Calculated properties

Crystal  Symmetry  Case  experimental value  Theory  Remark  Electron affinity [eV]
trigonal In2SeS  P-3m1  two-dimensional crystal, 4 ML  -  HSE06@PBE  -  4.49
CdCl2  -  Sb substituting for Cd in a sheet, 25% Sb  -  HSE06@PBE  -  4.20
HfO2  -  (100)-oriented film, thickness ~10 Å, Se replacing the outermost O atoms  -  PBEsol  -  4.90
trigonal Ga2SeS  P3m1  two-dimensional crystal, 3 ML  -  HSE06@PBE  doubtful  4.08
BiSb3Se4Te2  -  neutral missing Se atom (site 3 of 4) in a sheet, periodic cell with 20 atoms  -  PBE  -  4.54
(11-20) rhombohedral Al4C3 surface  R-3m  6.7-Å-thick slab  -  PBEsol  -  3.40
KSn2AsBr2  P-6m2  (11-20) surface, 4.2 Å film  -  HSE06  -  3.02
(111) cubic SnF2 surface  Fm-3m  13.4-Å-thick slab  -  HSE06@PBE  -  1.73
(001) orthorhombic CsI3 surface  Pnma  15.7-Å-thick slab  -  MS2  -  4.04
(001) monoclinic AlTaO4 surface  C2/m  12.3-Å-thick slab  -  PBE  -  2.90
Cs2SnI6  Fm-3m  (111) surface, 13.9 Å film  -  PBE  -  5.23
(11-20) rhombohedral AgBiS2 surface  R-3m  6.2-Å-thick slab  -  HSE06  -  4.26
(110) orthorhombic PdPtS2 surface  Pmm2  9.0-Å-thick slab  -  PBE  -  5.20
(110) cubic CsKSnCl6 surface  F-43m  3.7-Å-thick slab  -  PBE+D3(BJ)  -  4.18
AlSb  F-43m  (110) surface, 8.7 Å film  electron affinity 3.65 eV (single crystal, (110) face, photoelectric threshold minus gap)  PBEsol  -  4.24
(010) M'-YTaO4 surface  -  5.5-Å-thick slab  -  PBE  -  2.88
(100) tetragonal BaLi2GeS4 surface  I-42m  16.7-Å-thick slab  -  r2SCAN+D3(BJ)  -  3.83
Bi2SSeTe  -  sheet  -  LDA  doubtful  5.20
trigonal InGaSe2  P-3m1  two-dimensional crystal, 3 ML  -  PBE+D3(BJ)  doubtful  4.69
(11-20) rhombohedral Al2PAs surface  R3m  9.9-Å-thick slab  -  HSE06  -  4.47
In3AsSb2  P3m1  (11-20) surface, 9.0 Å film  -  PBE  -  3.68
monoclinic TiS3  P2_1/m  two-dimensional crystal, 1 monolayer  -  HSE06  -  4.72
(11-20) trigonal Sn3SeTe2 surface  P-3m1  8.9-Å-thick slab  -  PBE  -  3.94
Ga2Se3  -  (010)-oriented film, thickness ~12 Å, S replacing the outermost Se atoms  -  PBE  -  4.23